Computed values

When Mg1 S2 Se4 Zn5 (Cm, No. 8) is calculated with DFT-r2SCAN, the reciprocal of the direction-averaged inverse hole effective mass is 0.406 m_0. When a (010) surface slab of Ag1 Ca6 Pt5 (about 7 Å thick ({110} on the underlying cubic axes), with Sr for the outermost Ca) is calculated with MVS (remark: doubtful), the mean density of states in a window of roughly ±0.2 eV centred on EF is 0.209 states/eV per atom. When the Sn(Sc)^{0} defect (12-fold site) in Ge1 Sc6 Sn2 (P31m, No. 157) (27-atom cell) is calculated with DFT-r2SCAN, the mean density of states in a window of roughly ±0.4 eV centred on EF is 0.976 states/eV per atom. When the Hf(Gd) defect in cubic Laves phase GdIr2 (1 in 8) is calculated with DFT-HSE06, the mean density of states in a window of roughly ±0.4 eV centred on EF is 0.537 states/eV per atom, the degree of spin polarisation around EF is 8.02 %, the total magnetic moment per cell is 49.56 μ_B and the highest spin magnetic moment among all atomic sites is 7.162 μ_B.